Computed values

Within r2SCAN+rVV10, ordered Sn₀.₅Ge₀.₅S₀.₅Te₀.₅ (space group R3m, #160) is found to have a lattice parameter a of 4.123 angstrom, a lattice constant c of 21.31 angstrom, a D_calc of 5.573 g/cm3, an average nearest-neighbor distance ⟨dNN⟩ of 2.767 angstrom, a min. Sn–1NN distance of 2.720 angstrom and a maximum distance from Sn to its first-shell neighbors of 2.720 angstrom.
In2Ga3Sb5 (space group Imm2) (-1.2% uniaxial strain along [100]) was studied in DFT (r2SCAN), where its lattice parameter a equals 4.403 angstrom, its unit-cell edge length b equals 22.34 angstrom, its lattice constant c equals 6.322 angstrom, its D_calc equals 5.595 g/cm3, its average nearest-neighbor distance ⟨dNN⟩ equals 2.686 angstrom and its min. Ga–1NN distance equals 2.654 angstrom.